Calculated properties

We ran r2SCAN on a BaAu2Zn3(201) slab [#12] and found that its surface energy is 0.66 J/m2. We ran r2SCAN on the (131) surface of ZnTi5N6 [C2/m] and found that its work function is 2.93 eV. In experiments on Zn2SiO4 (R-3), the band gap is 5.4 eV (willemite). When willemite (Zn2SiO4) is calculated with DD-RSH-CAM with spin-orbit coupling, the theoretical band gap is 7.16 eV. We ran r2SCAN on Fe4CoIn2 [#166] and found that its formation energy is 0.12 eV/atom.